Computed values

Crystal; Symmetry; System; measured; Theory; Result
Ti2O3S; P4/nmm; -; -; r2SCAN+rVV10; formation enthalpy -2.68 eV atom⁻¹
Cd2NF; I41/amd; -; -; r2SCAN+rVV10; "mass per unit volume 7.51 g/cm^3; energy relative to the most stable decomposition products 237 meV/atom; cohesive energy 2.81 eV atom⁻¹; density of states at the Fermi level 0.05 per eV per atom"
Be8Se9 (beryllium selenide); #5; -; -; HSE06; computed Eg (direct) 3.15 eV
SrIBr (strontium bromoiodide); #164; -; -; vdW-DF-cx; magnetic moment 0.00 μB/atom
V16PbAg8Ca3O48; #89; -; -; r2SCANh; magnetic moment 0.00 μB/atom
TiC; P63/mmc; dilute Cu solute; -; r2SCAN; "enthalpy of solution of Cu 2.22 eV; E_sol(Cu) at the solubility limit 2.22 eV; Cu-induced volume change per dopant atom 8.7 Å³; heat of solution at saturation minus that from the element 0.00 eV"
LiRh2O4 (lithium rhodium oxide); #14; -; -; r2SCAN; bulk modulus K 152 GPa
RhTi3V4S14 (rhodium titanium vanadium sulfide); #143; -; -; r2SCAN; formation enthalpy -1.24 eV atom⁻¹
CuHgZnBeAlTe5; C2; -; -; r2SCAN+rVV10; magnetic moment 0.00 μB/atom
B2O3 (diboron trioxide); #63; (001) slab; B2O3 (phase not stated): mean surface energy 0.096 J/m² (solid); r2SCAN; surface energy per unit area 0.06 J m⁻²
NiV2O4 (nickel vanadium oxide); #74; -; -; r2SCAN; computed band gap 0.00 eV
(102) Ti2Ge3As surface; #38; -; -; r2SCAN; surface energy per unit area 0.62 J m⁻²
RbCuTe (rubidium copper telluride); #129; -; -; r2SCAN+rVV10; V/N 28.7 Å3/atom
Hf2Al3Y2NaO12; #142; -; -; an estimate of Ce³⁺'s light (r2SCAN+U ΔSCF and a learned potential's force constants, scaled to measurement); estimated Ce³⁺ 5d→4f emission energy 2.83 eV
Hf24C2N30; #1; -; -; r2SCANh; computed band gap 1.73 eV
Na4GaVN4; I222; -; -; r2SCAN; "mass per unit volume 3.31 g/cm^3; cohesive energy 3.64 eV atom⁻¹"
RbLiO2 (rubidium lithium oxide); #14; -; -; r2SCAN; V/N 14.7 Å3/atom
Ni5Zn8; I-43m; (100) surface, no spin; -; r2SCAN; surface energy per unit area 1.64 J m⁻²
intermetallic Fe4GaAl5; #47; -; -; r2SCAN; V/N 12.9 Å3/atom
Pt6SnSb (platinum tin antimonide); #99; -; -; r2SCAN; formation enthalpy -0.29 eV atom⁻¹
Ga2Cs3BTe2S4; #15; -; -; r2SCAN+rVV10; formation enthalpy -1.00 eV atom⁻¹
BaGaTh6N4 (barium gallium thorium nitride); #123; -; -; r2SCAN; "mass per unit volume 9.99 g/cm^3; energy relative to the most stable decomposition products 157 meV/atom; cohesive energy 6.07 eV atom⁻¹; density of states at the Fermi level 0.46 per eV per atom"
Zn2GaPN4; I-4; Li on Zn's site; -; the study of a defect (r2SCAN, against HSE06's band edges, with one trapped carrier's self-interaction removed); dopant formation energy at mid-gap 0.81 eV
Ca7GdF16 (calcium gadolinium fluoride); #187; -; -; r2SCAN; V/N 12.6 Å3/atom
Ta16Ca7TeO48; #8; -; -; r2SCAN; magnetic moment 0.00 μB/atom
PdTi4Te8 (palladium titanium telluride); #156; -; -; r2SCAN; "mass per unit volume 6.18 g/cm^3; energy relative to the most stable decomposition products 46 meV/atom; cohesive energy 3.90 eV atom⁻¹; density of states at the Fermi level 0.29 per eV per atom"
NaKSi10O21; #13; -; -; r2SCAN+rVV10; formation enthalpy -2.94 eV atom⁻¹
Hf2TiNb4C5 (hafnium titanium niobium carbide); #164; -; -; r2SCAN; formation enthalpy -0.82 eV atom⁻¹
Pb7PtTi16O40 (lead platinum titanium oxide); #38; -; -; r2SCANh; V/N 13.9 Å3/atom
ZrTe (zirconium monotelluride); #109; -; -; r2SCAN+rVV10; formation enthalpy -1.06 eV atom⁻¹
Co2ReO7H3; #147; -; -; r2SCAN+U+rVV10; "mass per unit volume 4.41 g/cm^3; energy relative to the most stable decomposition products 14 meV/atom"
HfNaOBr3; #65; -; -; r2SCAN; computed Eg (direct) 3.78 eV